Na3USn2S6 (C2/m); DFT (r2SCAN); electrons per atom (filled shells, U 6d): 2.6; electrons per atom (filled shells, U 5f): 2.8; band centre from the valence band top (filled shells, U 5f): -1.21 eV; electrons per atom (filled shells, Sn 5s): 1.9; band centre from the valence band top (filled shells, Sn 5s): -5.03 eV; electrons per atom (filled shells, Sn 5p): 1.6
Na₂O₃Zn₂ (P4₃2₁2, No. 96); DFT (r2SCAN); electrons per atom (filled shells, Zn 3d): 9.9; band centre from the valence band top (filled shells, Zn 3d): -4.73 eV; electrons per atom (filled shells, O 2p): 5.4; band centre from the valence band top (filled shells, O 2p): -2.17 eV